Calculated properties

| crystal | space group | system | theory | result |
|---|---|---|---|---|
| GaInAg2S4 | I-4 | start: HSE06 | GW (G0W0 from HSE06) | calculated band gap 2.20 eV |
| Ba3ZnB5O10(PO4) | Pmn21 | - | r2SCAN+rVV10 | bulk modulus B 85 GPa |
| InZn2AgTe4 | I-42m | - | hybrid DFT (HSE06) | calculated smallest direct band-gap energy Eg,dir 1.47 eV |
| ScGeTe4 | Cmc21 | - | r2SCAN+rVV10 | minimum site-exchange energy of two unlike atoms 0.58 eV |